Simulation summary

rev-vdW-DF2 run on CH₃CH* dissociation into CH₃* and CH* on the Al/Sc-terminated Al₃Sc(111) surface (remark: this method missed its lab check) finished: activation energy (E_a) relative to the adsorbed reactant state = 1.86 eV
BEEF-vdW on rev-vdW-DF2 geometries run on adsorbate-free α-Al₂O₃(0001), ordered monolayer of the thiol C11H22S (R-SH → RS* + H*, R = undec-10-enyl, H* on a surface anion), 5.11 molecules per nm², 1 per cell (remark: not checked against measurements) finished: monolayer formation energy per molecule from the uncoated substrate and the vapor (negative values favorable) = -1.84 eV
PBEsol ΔSCF on r2SCAN+rVV10 geometries run on bare (0001)-oriented ruthenium surface, Si atom (bonded to F and 3 C) of intact adsorbed SiMe3F, coverage 0.99 per nm² (remark: its lab check passed, but had no case like this; at best metastable, as a reacted form is lower; the hole is probably overscreened in this small cell) finished: Si 2p3/2 core-level binding energy relative to E_F (calibrated against one experimental peak) = 101.31 eV
DFT (r2SCAN) run on amorphous oxide with a metal composition of In:Ga:Zn = 2:3:1, O atom (bonded to 1 In, 1 Ga and 2 Zn; 3.91 Å from the defect) at an O vacancy holding one H (charge +1; as H on metal; the missing O was bonded to 1 In and 2 Ga; nearest metals Ga at 2.0 Å, In at 2.0 Å, Ga at 2.4 Å, Ga at 3.5 Å and Zn at 3.5 Å) (remark: not checked against measurements; a learned potential made the glass; without the cell's charged background, about 0.2 eV higher per unit of positive charge; with the core hole its sign may differ) finished: O 1s BE shift (initial state only) vs. mean O BE of the defect-free film = 0.23 eV, initial-state chemical shift of the O 1s XPS binding energy from the same atom's defect-free value = 0.03 eV
DFT (PBEsol) run on O-deficient, Yb-doped monoclinic HfO₂ (P21/c), 6.25% of cation sites holding Yb and 1.56% of O sites empty for charge neutrality, stress-free, one quasi-random Hf30Yb2O63 cell (remark: not checked against measurements) finished: total energy relative to the ferroelectric orthorhombic phase (Pca21) = -53.1 meV per formula unit
ωB97X-D3(BJ) run on gaseous PH2Br⁻, doublet, anion of: bromophosphine finished: center-to-ligand P-H separation = 1.417 Å, P–Br separation = 2.994 Å, θ(Br–P–H) = 84 deg, H–P–H valence angle = 93 deg
r2SCAN+rVV10 + SOC run on OH on Se's site in free-standing monolayer 2H-MoSe2 (remark: such values missed their lab check) finished: trap level E_t − E_v (+/0) = 1.00 eV, trap depth E_c − E_t (+/0) = 0.46 eV, CTL (+1/0) w.r.t. vacuum = -4.48 eV
r2SCAN ΔSCF on r2SCAN+rVV10 geometries run on bare (110)-oriented molybdenum surface, N atom (in H3N2; bonded to H and N, and to 2 Mo of the surface) of the adsorbed product of the step N2H4 → NHNH2* + H* (N2H4 dissociates at a bond to H), coverage 0.89 per nm² (remark: not checked against measurements; the product may have lower forms) finished: N 1s core-level shift (CLS) referenced to N with 2 H and one N as neighbors in the free N₂H₄ molecule, with the surface's pre-adsorption work function added = -2.08 eV, initial-state term of ΔE_B(N 1s) relative to N bonded to 2 H and N in gaseous N₂H₄ (adsorbate-free work function φ added to the surface E_B) = 1.97 eV, final-state contribution to the N 1s core-level shift relative to N bonded to 2 H and N in gas-phase N₂H₄ after adding the work function of the adsorbate-free surface = -4.05 eV